Calculated properties

[HSE06 + transition-state theory with r²SCAN prefactors] amorphous gallium zinc oxide (Ga:Zn = 1:1 in atomic ratio) with interstitial hydrogen, structure 7, 162 atoms per cell (remark: a learned potential made the glass; the activation energy is too high, to judge by measurements): E_a of defect diffusion in charge state +1, 100–400 °C = 1.13 eV, base-10 logarithm of the diffusivity prefactor D_0 in cm²/s in the +1 charge state, 100–400 °C = -2.1
[rev-vdW-DF2//r²SCAN+rVV10] clean (10-10)-oriented β-Si3N4 surface, etch step COF2(g) → COF (on 1 N) + F (on 1 Si) (COF2 breaking its C-F bond), 1.32 nm² slab model (remark: not checked against measurements): E_ads of the reactant (negative if bound) = -0.85 eV, ΔE_rxn from isolated reactants to product = -1.93 eV
[r²SCAN on HSE06 geometries] HfZrO4 [Pc], La on Zr's site next to W on Hf's site, polar orthorhombic phase, Hf and Zr in alternate (001) planes, charge -1, spin 1, about C1 symmetry: net spin magnetization summed over all Hf sites = 0.03 electrons, net spin magnetization summed over all La sites = 0.01 electrons, net spin magnetization summed over all O sites = 0.44 electrons, net spin magnetization summed over all W sites = 1.45 electrons, net spin magnetization summed over all Zr sites = 0.07 electrons
[DFT (r2SCAN)] beta-Ga2O3 [C2/m], Na-for-Ga substitution, 6-fold O-coordinated Ga site, mean distance 2.00 Å, total magnetic moment 1 μB for q = -1 and 0 μB for q = -2: generalised configuration coordinate offset ΔQ between the -1 and -2 charge states = 1.26 amu^½ Å, maximum atomic displacement between charge states -1 and -2 = 0.07 Å
[DFT-PBEsol] hydroxylated (101) face of α-cristobalite SiO2 with 4.9 OH nm⁻² present as single silanols, band of the O-C stretch of CH3 bonded to O (mixed with the Hf-O stretch of O bonded to C and Hf; the highest in wavenumber of 3 such; one mode per cell) at the reacting site before the step O-Hf(OMe)3* + H2S → O-Hf(OMe)2(SH)* + MeOH (earlier: Hf(OMe)4 monomer binds at O-H and loses OMe as MeOH), A_cell = 1.6 nm² (remark: not checked against measurements; rough, from few k-points): IR band intensity per simulation cell (sum over both field directions parallel to the surface) = 160 km/mol
[HSE06 at r²SCAN's lattice] rutile GeO2 [P42/mnm], N on O's site next to interstitial H, charge 0, Cs symmetry, local vibrational mode: the 2nd highest of 3, a bend or wag of H across its bond to N: harmonic vibrational frequency = 1344 1/cm
[DFT (r2SCAN)] GaSb [F-43m], H interstitial at the Ga-core 30° Shockley partial dislocation, Burgers vector 1/6⟨112⟩, line along ⟨110⟩, glide plane (111), core structure: glide set, with its core atoms paired along the line, one defect per 17.3 Å of line (remark: this method missed its lab check in Si; includes the potential of a charged line, which depends on the cell): defect–dislocation interaction energy at defect charge q = +1, with attraction counted as positive = 1.31 eV
[DFT (r2SCAN)] amorphous ternary oxide containing indium and zinc in a mole ratio of 2 to 1, O atom (bonded to 4 In; 3.98 Å from the defect) at interstitial H (charge -1; as a hydroxyl; nearest metals Zn at 2.4 Å, In at 2.6 Å, In at 2.7 Å, Zn at 2.8 Å and In at 2.9 Å) (remark: not checked against measurements; a learned potential made the glass; it may ionize in a larger cell; metals trap two of the electrons, and in HSE06 such forms are almost never as stable as charge +1; includes a lasting rearrangement of the glass; without the cell's charged background, about 0.2 eV higher per unit of positive charge; with the core hole its sign may differ): initial-state O 1s binding energy relative to the average for oxygen in the defect-free film = 0.45 eV, initial-state O 1s core-level binding energy shift relative to the same atom in the defect-free structure = 0.14 eV
[DFT (r2SCAN)] K_i in amorphous Ru70Ta30, starting positions at the largest voids, after relaxation, mean over sites (remark: a learned potential made the glass): Bader charge of K at the transition state of the easiest hop = 0.53 e, atomic volume of K from Bader analysis, saddle point of the easiest hop = 13.7 Å^3, on-site magnetic moment of potassium at the saddle point of the lowest-activation-energy hop = 0 μB, nearest-neighbour distance of K at the saddle point of the lowest-barrier hop = 2.63 Å
[DFT (r2SCAN)] zincblende BN, C-for-B substitution complexed with a B vacancy defect, charge -2, Cs symmetry, atom: the defect's C, with 4 N as neighbours: single-atom spring constant k_max along the stiffest direction with all other atoms clamped = 47.7 eV/Å², intermediate principal value of the onsite force-constant tensor Φ_ii (all other atoms clamped) = 37.0 eV/Å², lowest eigenvalue of the single-atom Hessian (all other atoms frozen) = 28.5 eV/Å²
[r²SCAN on r²SCAN+rVV10 geometries] clean GaN(10-10), surface N atom (bonded to 3 Ga, and to Al of the adsorbate; level with the adsorbate-free surface's top heavy atom) beside intact adsorbed AlMe2Cl, adsorbed at an areal density of 1.01/nm² (remark: at best metastable, as a reacted form is lower): Bader atomic charge q(N) in the electronic ground state = -1.80 e, Bader charge on N in the core-hole state, including the charge of the hole = -1.45 e
[RPBE on r²SCAN geometries] P on Zr's site in amorphous Ru50Zr50, mean over sites (remark: not checked against measurements; a learned potential made the glass; only 1 site gave a value): substitution energy relative to bulk P and bulk Zr = 0.32 eV
[hybrid DFT (HSE06)] InAlP2 [P-4m2], vanadium (V, which isn't a vacancy) on In's site, with the pure elements as reservoirs (remark: a hybrid suits this metal reservoir poorly; not checked against measurements): defect formation enthalpy with the Fermi energy at midgap = -0.25 eV, q minimizing the formation energy E_f(q) at E_F = E_g/2 above the VBM = 0.00 e, ΔE_f(q = 0) with the Fermi energy at the VBM = -0.25 eV, ΔE_f(q = -1) with the Fermi energy at the VBM = 1.37 eV
[rev-vdW-DF2//r²SCAN+rVV10] AlOF in amorphous form, ligand transfer F* + HCOOH → HCOO* + HF, which hands HCOO to a top Al atom (originally bonded to 4 F and 2 O), A = 1.39 nm² per surface cell (remark: r2SCAN+rVV10 missed its lab check on barriers; a higher saddle may lie on the way; one site of one small amorphous model; the barrier may be largely the molecule's release from another site; the starting site has a lower form): E_TS relative to the separated reactants = 0.47 eV, energy barrier of the back reaction from an intermediate = 0.56 eV
[binary-encounter-Bethe (BEB) theory on G0W0 levels//ωB97X-D3(BJ)] gaseous AlCl2(NHMe), name: dichloro(methylamido)aluminium (remark: not checked against measurements): total cross section for ionization by electron impact at 70 eV = 14.8 Å², total cross section for ionization by electron impact at 100 eV = 14.2 Å², total cross section for ionization by electron impact at 200 eV = 11.0 Å², total cross section for ionization by electron impact at 500 eV = 6.33 Å², total cross section for ionization by electron impact at 1000 eV = 3.80 Å²
[optB88-vdW//rev-vdW-DF2] CH3C(C)NCCHN* → CH3C(C)NC* + HCN* on the Al/Co-terminated CoAl(110) surface with 14.3 preadsorbed Al atoms/nm², lateral cell area: 0.91 nm² (remark: the same calculation in rev-vdW-DF2 missed its lab check on clean surfaces' barriers; the barrier may be too high, as the path starts above the reactants' lowest state; the surface itself rearranges; the barrier may be too low, as DFT didn't follow the whole path): reverse E_a relative to isolated adsorbed products = 1.26 eV, E_TS(covered) − E_TS(clean), both relative to the gas phase = 0.37 eV
[DFT (r2SCAN)] amorphous oxide with a metal composition of In:Ga:Zn = 2:3:1, O atom (bonded to 1 In and 2 Ga; 2.43 Å from the defect) at interstitial H (charge -1; as H on metal; nearest metals Ga at 1.7 Å, In at 1.9 Å, Ga at 2.8 Å, Ga at 3.0 Å and Ga at 3.0 Å) (remark: not checked against measurements; a learned potential made the glass; usually not the lowest form at this charge; without the cell's charged background, about 0.2 eV higher per unit of positive charge; with the core hole its sign may differ): initial-state O 1s binding energy relative to the average for oxygen in the defect-free film = 0.21 eV, initial-state O 1s core-level binding energy shift relative to the same atom in the defect-free structure = 0.01 eV
[HISS] V_Si-4H complex near the Si4O5N2/Si(001) interface, Si side of interface 1, d = 1.0 Å (remark: one site in one model; one charge is only metastable; the defect moves or rebonds away from this site; the same calculation in HSE06 missed its lab check): +1/0 trap level above the silicon valence band edge = -0.76 eV
[HSE06 on r²SCAN geometries] amorphous oxide with a metal composition of In:Ga:Zn = 1:1:2, O atom (bonded to 1 In and 2 Ga; 3.90 Å from the defect) at interstitial H (charge +1; as a hydroxyl; nearest metals Ga at 2.4 Å, Zn at 2.5 Å, Ga at 2.7 Å, Zn at 2.8 Å and In at 2.9 Å) (remark: such values missed their lab check; a learned potential made the glass): nuclear quadrupole coupling constant C_Q of ¹⁷O = 6.51 MHz
[optB88-vdW//rev-vdW-DF2] CH2CO on Ir(100) (remark: the same calculation in rev-vdW-DF2 missed its lab check): adsorption energy E_ads (negative = bound) = -2.30 eV, formation energy relative to CH4(g), H2O(g) and H2(g) = 1.48 eV
[HSE06 on r²SCAN geometries] non-crystalline InGaZnO4 formed by cooling at 270 kelvin per picosecond, O atom (bonded to 1 In, 2 Ga and 1 Zn; 3.05 Å from the defect) at an O vacancy with one H 2.7 Å away (charge -1; as H on metal; the missing O was bonded to 1 In, 1 Ga and 1 Zn; the metals nearest to the vacant site are In at 1.3 Å, Ga at 1.6 Å, Zn at 2.7 Å, In at 3.1 Å and Ga at 3.4 Å) (remark: such values missed their lab check; a learned potential made the glass; metals trap two of the electrons, and in HSE06 such forms are almost never as stable as charge +1; the sign means little, as η is near 1): nuclear quadrupole coupling constant C_Q of ¹⁷O = -2.60 MHz
[HISS] Hf substituting for Si near the interface between HfO2 and Si(001), 8.1 Å into the Si from interface 2, the lower (001) face of Si against HfO2, at a site bonded to 4 Si (remark: one site in one model; one charge is only metastable; includes a wider rearrangement of the stack; its depth differs with its charge): +1/0 trap level above the silicon valence band edge = -0.30 eV
[RPBE//r²SCAN+rVV10] bulk Ni [Fm-3m], etch reaction Ni(s) + 2 HCl(g) + 2 pyridine(g) → NiCl2(py)2(g) + H2(g) (py = pyridine) (remark: only r2SCAN+rVV10 has a lab check's verdict; a structure isn't fully relaxed; another spin state is close in energy): ΔE_overall per atom removed = -0.54 eV
[DFT-PBEsol] As substituting for Si at the coincidence interface of Pnma NiSi(010) with Ta-terminated WC-type TaN(0001), one solute atom per 1.42 nm², matched at 5:19 surface cells, rotated by 7.4°, TaN strained by 3.5% and -3% (remark: the same calculation in r2SCAN missed its lab check; an idealized interface, with no sites tried inside the TaN; the conductor would break within itself first): Rice-Wang change in work of separation per solute atom, solute on the TaN fracture surface (negative if embrittling) = -2.06 eV
[BEEF-vdW on rev-vdW-DF2 geometries] bare Al(111), ordered monolayer of the sulfonic acid C10H5F17O3S (R-SO3H → RSO3* + ½ H2, R = 1H,1H,2H,2H-perfluorodecyl), 3.63 molecules per nm², 1 per cell (remark: not checked against measurements): work function of the unfunctionalized surface = 4.28 eV
[LAK with a full core hole on r²SCAN geometries] amorphous ternary oxide containing indium and gallium in a mole ratio of 1 to 1, O atom (of a hydroxyl; neighbours Ga at 1.87 Å (which has 4 O), In at 2.16 Å (5 O); H at 0.996 Å; 1.0 Å from the defect) at interstitial H (charge +1; as a hydroxyl; nearest metals Ga at 2.3 Å, Ga at 2.5 Å, In at 2.7 Å, In at 2.8 Å and Ga at 3.3 Å) (remark: such values missed their lab check; a learned potential made the glass; includes a lasting rearrangement of the glass): O K-edge onset energy relative to that of the same atom in the defect-free cell = 1.70 eV, O K-edge NEXAFS centroid shift referenced to the same atom without the defect = 1.23 eV
[RPBE on r²SCAN geometries] Ta_i in amorphous Ta39Al14N47, starting positions at the largest voids, after relaxation, mean over sites (remark: not checked against measurements; a learned potential made the glass): formation energy in the Ta-rich limit (bulk Ta reference) = 1.34 eV
[DFT (r2SCAN)] V_O with 2 added F near the m-HfO2(001)/a-SiO2 interface, within monoclinic HfO2, 2.5 Å away from interface no. 1 (remark: one site in one model; not checked against measurements): binding energy (positive if bound) relative to 2 separate atoms of interstitial F 3.4 Å into the monoclinic HfO2 (Fermi level at the VBM of monoclinic HfO2) = 5.53 eV, binding energy (positive if bound) relative to 2 separate atoms of interstitial F 3.4 Å into the monoclinic HfO2 (Fermi level at mid-gap of monoclinic HfO2) = 5.17 eV, binding energy (positive if bound) relative to 2 separate atoms of interstitial F 3.4 Å into the monoclinic HfO2 (Fermi level at the CBM of monoclinic HfO2) = 1.23 eV
[DD-PBE0 on HSE06 geometries] cubic GaP, O-for-P substitution complexed with a Ga vacancy defect, charge 0, spin 1, about C3v symmetry, nucleus: Ga with 4 P at 2.34 to 2.37 Å, 2.34 Å from the atom with the most spin, mean of 3 alike (remark: the isotropic part lacks core polarization): isotropic hf interaction constant a of ⁶⁹Ga = -19.2 MHz, Ga-69 dipolar hyperfine constant A_dip (A∥ = A_iso + 2A_dip) = 0.91 MHz
[PBEsol on HSE06 geometries] diamond cubic Si [Fd-3m], Au at a substitutional site complexed with Fe at an interstitial site, charge 0, spin 3/2, about Cs symmetry, nucleus: Si with 4 Si at 2.34 to 2.40 Å and 1 Fe at 2.61 Å, 2.61 Å from the atom with the most spin (remark: another electronic state than HSE06's; not a gapped ground state in this method): spin density integrated over the atom's Voronoi cell = 0.052 electrons
[PBEsol ΔSCF on HSE06 geometries] Si3N4/Al0.25Ga0.75N structure with polar interfaces, N atom (bonded to 1 N at 1.52 Å, 2 Si at 1.90 to 1.92 Å and 1 Ga at 2.13 Å; 0.0 Å from the defect's centre; 1.4 Å into the amorphous Si3N4 from the interface at the metal face (0001) of Al0.25Ga0.75N) at an N dangling bond (backed by two Si and one Ga) (charge +1; 1.4 Å into the amorphous Si3N4 from the interface at the metal face (0001) of Al0.25Ga0.75N) in a stack (remark: atoms' shifts narrowly missed their lab check; one small model of the interface): N 1s BE shift vs. the same atom without the defect = 1.79 eV, initial-state contribution to the N 1s core-level shift relative to the same atom without the defect = 2.33 eV, screening part of the defect-induced N 1s core-level shift (same atom, with vs. without the defect) = -0.54 eV
[r²SCAN+rVV10//rev-vdW-DF2] reaction 2 Cu(hfac)(cod)(g) → Cu(s) + Cu(hfac)2(g) + 2 cod(g), cod: 1,5-cyclooctadiene, hfac: hexafluoroacetylacetonate (remark: this method missed its lab check, putting depositions too far uphill): electronic energy of reaction = 0.88 eV, Gibbs free energy of reaction at 200 °C and 1 bar partial pressure of each gas = 0.06 eV, Gibbs free energy of reaction at 300 °C and 1 bar partial pressure of each gas = -0.10 eV, Gibbs free energy of reaction at 400 °C and 1 bar partial pressure of each gas = -0.26 eV